{"formula": "PbCd5S3Se3", "sg": "Cm", "xc": "SevenNet-0+D3(BJ) (machine-learned potential)", "ΔEf [eV atom⁻¹]": -0.58}
{"formula": "rhombohedral In2SSe", "sg": "R3m", "xc": "PET-OMat-S+D3(BJ) (machine-learned potential)", "bulk modulus [GPa]": 29}
{"formula": "orthorhombic Cd4IrSr", "sg": "Pmma", "case": "-1.5% equibiaxial strain in (001)", "xc": "PET-MAD-S 1.6 (machine-learned potential)", "atomic volume [A^3/atom]": 23.4}
{"formula": "tetragonal InMg", "sg": "P4/mmm", "case": "-2% equibiaxial strain in (110)", "xc": "AM05", "lowest optical phonon frequency at Γ (imaginary shown as negative) [cm^-1]": 145.2}